According to HSE06, C₂Ca-II in C2/c has a theoretical direct gap Eg,dir of 4.002 eV.

According to PBEsol, CdZn3S3Se in P3m1 has a harmonic average of the effective mass of holes over crystal directions of 0.367 mₑ, an isotropic shear modulus μ (Hill approximation) of 26.83 GPa, a Hill Young's modulus EH of 71.22 GPa, a single-crystal elastic constant C11 of 104.2 GPa and a single-crystal elastic constant C12 of 50.79 GPa.